First-principles data

r2SCAN meta-GGA predicts that KSiBO4 (P31c) has a magnetic moment per atom of 0.00 μB per atom.